BeGaAlTe4 [I-4], (001) biaxial strain, ε∥ = +1.6%, ε⊥ = 0 by HISS+SOC → theoretical Eg 1.81 eV
Rb4AlGa3Si2Ge2 [Imm2], +2.4% uniaxial strain along [001], other dimensions held by DFT-r2SCAN → strain energy 5.329 meV/atom, uniaxial tensile stress (negative in compression) 2.322 GPa
NbMo2Al9 [Fmmm] by HISS → theoretical Eg 0.00 eV
Pt2CoNiCu2Al4 [Cm] by DFT-HSE06 → theoretical Eg 0.00 eV